Simulation summary

Task: estimate the HSE06+SOC result for free holes in Y4Al4O11 [No. 6].
Answer: maximum PF/τ at 300 K 5.0 ×10¹⁰ W/(m K² s), maximum PF/τ at 600 K 11 ×10¹⁰ W/(m K² s) and maximum PF/τ at 900 K 16 ×10¹⁰ W/(m K² s)

Q: What does r2SCAN+SOC give for conduction electrons in Ba(NH3)(BH4)2 [No. 62]?
A: The thermopower S with 1e+18 carriers/cm³ at 600 K is -730 μV K⁻¹, the thermopower S with 1e+19 carriers/cm³ at 600 K is -532 μV K⁻¹, the thermopower S with 1e+20 carriers/cm³ at 600 K is -334 μV K⁻¹ and the thermopower S with 1e+21 carriers/cm³ at 600 K is -133 μV K⁻¹.

Task: estimate the r2SCAN and r2SCAN+rVV10 result for BaCa4Se5 [No. 12].
Answer: high-frequency dielectric constant ε_∞ 5.09, ionic dielectric constant 6.56, refractive index 2.26, birefringence magnitude 0.008, normal-incidence reflectivity from ε_∞ 0.149 and α_e 38.3 Å³ per formula unit

Q: What does r2SCAN+rVV10 and r2SCAN give for Cd3Te2S [No. 156]?
A: The stiffness matrix element C11 is 69.8 GPa, the stiffness matrix element C12 is 36.4 GPa, the stiffness matrix element C13 is 33.6 GPa, the stiffness matrix element C33 is 77.0 GPa, the stiffness matrix element C44 is 11.6 GPa and the stiffness matrix element C14 is -5.9 GPa.

Task: estimate the r2SCAN+U result for AgMgCrF6 [P-31c] (remark: without LO-TO splitting).
Answer: top zone-centre optical mode 611 cm^-1

Task: estimate the r2SCAN+U result for Sr6YFe(BO3)6 [No. 148] (at T = 300 K).
Answer: lattice thermal conductivity along the a axis 1.8 W m⁻¹ K⁻¹, κ_ph ∥ b 1.8 W m⁻¹ K⁻¹ and c-axis lattice thermal conductivity 2.1 W m⁻¹ K⁻¹

Task: estimate the r2SCAN+SOC result for free holes in SrTaAsO6 [No. 149] (remark: The holes are so heavy that they may hop rather than move in bands, which the calculation assumes).
Answer: maximum PF/τ at 300 K 14 ×10¹⁰ W/(m K² s), maximum PF/τ at 600 K 16 ×10¹⁰ W/(m K² s) and maximum PF/τ at 900 K 16 ×10¹⁰ W/(m K² s)

Task: estimate the r2SCAN result for SrMg5P4 [No. 164].
Answer: specific heat at constant volume at 298 K 0.671 kJ/(kg K)